Calculated properties

crystal  space group  case  method  calculated electronic band gap [eV]
Sr2HfPbO6  P4/mmm, #123  pressure: 6 GPa  DFT-PBE  2.34